* amorphous InGaZnO4 (a-InGaZnO4), O atom (bonded to 2 In and 1 Zn; 3.44 Å from the defect) at interstitial H (charge -1; as H on metal; nearest metals In at 1.7 Å, Ga at 2.4 Å, In at 2.6 Å, In at 3.1 Å and In at 3.2 Å): LAK on r2SCAN geometries (remark: such values missed their lab check; a learned potential made the glass; usually not the lowest form at this charge) ¹⁷O QCC (C_Q) 3.21 MHz